Calculated properties

Within r²SCAN molecular dynamics, the recoil ejection of SiCl from the surface of clean Si(100)-p(2×2) (buckled dimers) + 3.4 HCl/nm² (kick along the outward normal to the group SiCl as a whole, which has 3 Si-Si bonds to the surface and whose Si lies 1.95 Å below the highest atom, 1.18 nm² cell at 0 K, one trajectory after a recoil of 10.13 eV) is found to have a force pulling the SiCl back (at 111.53 fs) of 0.67 eV/Å and a force pulling the SiCl back (at 142.33 fs) of 0.29 eV/Å.
The recoil ejection of SiCl from the surface of Si0.5Ge0.5(100)-2×1 passivated with one chlorine atom per dimer atom (kick along the outward normal to the group SiCl as a whole, which has 1 Si-Si and 2 Si-Ge bonds to the surface and whose Si lies 2.05 Å below the highest atom, 1.22 nm² cell at 0 K, one trajectory after a recoil of 7.958 eV) was studied in r²SCAN molecular dynamics, where its force pulling the SiCl back (at 12.23 fs) equals 3.53 eV/Å, its force pulling the SiCl back (at 23.89 fs) equals 4.37 eV/Å, its force pulling the SiCl back (at 37.22 fs) equals 2.49 eV/Å, its force pulling the SiCl back (at 57.04 fs) equals 1.15 eV/Å, its force pulling the SiCl back (at 74.9 fs) equals 0.89 eV/Å and its force pulling the SiCl back (at 99.19 fs) equals 0.70 eV/Å.